Computed values

crystal; symmetry; case; functional; remark; result
zinc-blende SiGe; -; migration of the Mg interstitial, an ordered alloy, path: the lowest for long-range travel, charge +2; PBEsol; not checked against measurements; "lowest principal value of the elastic dipole difference, saddle point minus orientation-averaged ground state (positive = expansive) -1.5 eV; middle eigenvalue of ΔP = P_saddle − ⟨P_ground state⟩, with ⟨ ⟩ the average over orientations (positive for lattice expansion) 4.5 eV; maximum eigenvalue of the elastic dipole difference P_saddle − ⟨Pgs⟩, with ⟨ ⟩ the average over orientations (positive = expansive) 4.5 eV"
gas-phase dissociative ionization e⁻ + ZrCpH2 → ZrCpH + H⁺ + 2 e⁻; -; -; r2SCAN-D4//ωB97X-D3(BJ); not checked against measurements; thermodynamic threshold energy at 0 K 16.47 eV
isolated Au adatom on Cl-terminated Si(100)-(2×1) (one Cl per dimer atom); -; -; transition-state theory on r2SCAN+rVV10; "this method missed its lab check on barriers; it lies within the top layers, so is no ordinary adatom; may depend on the cell and k-mesh"; "k_hop,2 per path, second-easiest direction (T = 25 °C) 0.00081 s⁻¹; k_hop,2 per path, second-easiest direction (T = 100 °C) 0.72 s⁻¹; k_hop,2 per path, second-easiest direction (T = 250 °C) 1600 s⁻¹; k_hop,2 per path, second-easiest direction (T = 400 °C) 120000 s⁻¹"
amorphous InGaZnO4; -; "O atom (bonded to 2 In, 1 Ga and 1 Zn; 3.31 Å from the defect) at an O vacancy (charge +2; the missing O was bonded to 1 In, 1 Ga and 1 Zn; nearest metals Zn at 2.0 Å, Ga at 2.3 Å, In at 2.5 Å, Ga at 3.1 Å and Ga at 3.3 Å)"; r²SCAN; "such values missed their lab check; a learned potential made the glass"; "C_Q(¹⁷O) 3.89 MHz; electric field gradient asymmetry parameter 0.27"
CH2⁻ + OH channel of dissociative attachment to CH2OH in the gas phase; -; parent molecule: hydroxymethyl radical; PBE0-D3(BJ)//ωB97X-D3(BJ); not checked against measurements; thermodynamic threshold energy at 0 K 3.98 eV
the reaction H2* + I* → HI* + H* on N/Ti-terminated TiN(100); -; -; optB88-vdW//rev-vdW-DF2; not checked against measurements; reaction energy at infinite separation of the adsorbed species 1.86 eV
nickel monoaluminide; Pm-3m; copper on a nickel site at an antiphase domain boundary lying on (110), 1/2[1-11] shift, after a sideways translation away from the ideal geometry; r²SCAN; not checked against measurements; ΔE_seg (site adjacent to the fault plane, nearest position, negative = segregation favored) -0.132 eV
splitting of surface-bound Ta(CH3)3(NH3)Cl2 into surface-bound Ta(CH3)3Cl2 and NH3 on the nitrogen-terminated (10-11) face of the epsilon phase of TaN; -; -; harmonic transition-state theory on rev-vdW-DF2; "this method missed its lab check on barriers; the barrier may be far too high, as the path may not begin at the reactant's lowest pose"; "decadic logarithm of the forward rate coefficient in s⁻¹ at 200 °C 4.2; decadic logarithm of the forward rate coefficient in s⁻¹ at 300 °C 5.9; decadic logarithm of the forward rate coefficient in s⁻¹ at 400 °C 7.2; common logarithm of the rate constant of the back reaction in s⁻¹ per site, at 300 °C and unit coverages -5.0"
Mo(100) + 30.3 F/nm² (adsorbed on the bare surface); -; removal of one surface atom as MoF2(g), 0.79 nm² slab cell; rev-vdW-DF2//r2SCAN+rVV10; "not checked against measurements; a rebuilt layer, which a real surface needn't reach; an upper bound; its electronic state is in doubt; r2SCAN+rVV10's magnetism here may be an artefact"; energy of removal at the most favourable site found, using surface ligands where any are needed 4.23 eV
O-vacancy center near the dielectric/semiconductor interface of HfO2/SiO2/s-Si0.75Ge0.25(001) (strained to Si); -; 1.2 Å into the amorphous SiO2 from interface 1, the upper (001) face of Si0.75Ge0.25 against SiO2, total charge 0, reaction: Si-Si + H2 → Si-H + H-Si; r2SCAN + transition-state theory with a kT/h prefactor; "one path at one site in one model; not checked against measurements"; "log10 of the forward rate constant (s⁻¹) from the ZPE-corrected barrier at 125 °C -12.8; log10 of the forward rate constant (s⁻¹) from the ZPE-corrected barrier at 400 °C -2.1; log10(k_rev/s⁻¹) with zero-point energy correction at 125 °C -25.7; log10(k_rev/s⁻¹) with zero-point energy correction at 400 °C -9.7"
AlIn3As4; P-43m; B substitutional on In, ordered alloy; r2SCAN+rVV10 with HSE06 band edges; -; only stable charge state 0.00 e
Q³ α-cristobalite SiO2(101) surface (4.9 SiOH nm⁻²); -; band of the symmetric Mo-Cl stretch of Cl bonded to Mo (one mode per cell) at the reacting site before the step O-MoCl4* + H2O + H2O → O-MoCl3(OH)* + HCl + H2O (earlier: MoCl5 binds at O-H and loses Cl as HCl), 1.6 nm² per periodic cell; PBEsol; -; mean internuclear distance r of the bonds taking part in the stretch 2.241 Å